formula & theory & remark & substitution energy of Mo for Ru relative to bulk Mo and bulk Ru [eV] & energy of the impurity at this site relative to the same kind of site 4.2 Å deep (negative means more stable here) [eV] \\
\hline
Mo substituting for one Ru atom at a depth of 2.2 Å in Ru/Si-terminated RuSi(110) (CsCl structure) & RPBE on rescaled rev-vdW-DF2 geometries & the same calculation in rev-vdW-DF2 missed its lab check on pure metals & 1.40 & 0.29 \\